Simulation summary

CuMg(SO4)2 (P21/c)
functional: r2SCAN+U
remark: without scattering by spins
κ_ph,a (300 K, r2SCAN+U BTE): 3.77 W m⁻¹ K⁻¹
lattice contribution to the thermal conductivity along b at room temperature (Peierls–Boltzmann equation, r2SCAN with a Hubbard U correction): 4.56 W m⁻¹ K⁻¹
c-axis lattice thermal conductivity at room temperature from the Boltzmann transport equation with r2SCAN+U: 4.39 W m⁻¹ K⁻¹
maximum directional κ_L at room temperature from the r2SCAN+U phonon Boltzmann transport equation: 4.56 W m⁻¹ K⁻¹
orientation-averaged κ_ph at room temperature with all elements monoisotopic (Boltzmann transport, r2SCAN with a Hubbard U correction): 3.99 W m⁻¹ K⁻¹